DFT results

According to r2SCAN+rVV10, HfO2:(La,Nb) in the polar Pca2₁ phase, on 6.25% and 6.25% of cation sites respectively ((001) film biaxially strained by 0%, one Hf28La2Nb2O64 SQS, P reversal in 32 f.u., lowest path found, path unconstrained) has a volume per cation site (TS) of 33.74 Å³ and a calculated E_gap (at the transition state) of 3.52 eV.

At the r2SCAN+rVV10 level, antipolar orthorhombic Pbca HfO2 with cation fractions of 6.25% aluminum and 3.12% tungsten (stress-free, Hf29Al2WO64 SQS supercell, one configuration) shows an average volume per cation of 32.39 Å³.